First-principles data

Within r2SCAN meta-GGA, ordered Sr₀.₇₅Ca₀.₂₅HfO₃ [Pm, #6] is found to have a mean electron effective mass of 0.72 electron masses.
Within r2SCAN meta-GGA, TcRaO₃ [P6₃/mmc, #194] is found to have a mean electron effective mass of 1.70 electron masses.
RbCuC₂O₆ [R-3, #148] was studied in r2SCAN meta-GGA, where its mean electron effective mass equals 14.00 electron masses.
Within r2SCAN meta-GGA, Tb₅O₁₀Se₂Cl₃ [C2/m, #12] is found to have a mean electron effective mass of 1.70 electron masses.
Within r2SCAN meta-GGA, HfTiGe2O8 [I-4m2] is found to have a mean electron effective mass of 5.00 electron masses.
WMnYNaO₆ [P2₁, #4] was studied in r2SCAN+U, where its mean electron effective mass equals 11.00 electron masses.
NdLaRb₂S₄ [P2/m, #10] was studied in r2SCAN+rVV10, where its mean electron effective mass equals 0.65 electron masses.
Within r2SCAN meta-GGA, PbLi₁₀Si₂O₁₀ [C2/m, #12] is found to have a mean electron effective mass of 1.40 electron masses.
Within r2SCAN meta-GGA, Zn4MnSe5 [Cm] is found to have a mean electron effective mass of 0.18 electron masses.
Within r2SCAN+rVV10, CsCl-type caesium bromide is found to have a mean electron effective mass of 0.47 electron masses.
Pt₃CaO₆ [Cmmm, #65] was studied in r2SCAN meta-GGA, where its mean electron effective mass equals 2.20 electron masses.
KPdUSe3 [Cmcm] was studied in r2SCAN+rVV10, where its mean electron effective mass equals 3.00 electron masses.